Task: estimate the DFT-PBEsol result for MgAlGaO4 (Imma).
Answer: ΔEf -2.66 eV atom⁻¹

In the lab, SiO2 (crII) shows a formation enthalpy of -910.7 kJ/mol (298.15 K, crystalline, low-temperature phase).
Q: What does DFT-PBEsol give for orthorhombic tridymite (SiO2) (#20)?
A: The ΔEf is -2.88 eV atom⁻¹.

Q: What does DFT-PBE give for C3 Ge3 Si5 Zr1 (#156)?
A: The ΔEf is 0.25 eV atom⁻¹.

Task: estimate the DFT-PBEsol result for C3 O8 Ti1 (#65) (remark: doubtful).
Answer: ΔEf -0.32 eV atom⁻¹